First-principles data

| formula | symmetry | functional | result |
|---|---|---|---|
| ZnNi2Nb | Pmmn | r²SCAN | site magnetic moment (max.) 0.31 μB; magnetization 0.17 T; modulus of the electron spin polarization P(EF) 9 %; lowest energy among non-FM spin configurations, referenced to FM 6 meV per magnetic atom |
| AlInZn3O6 (11-20) | R3m | r²SCAN | surface energy σ 1.2 J/m^2 |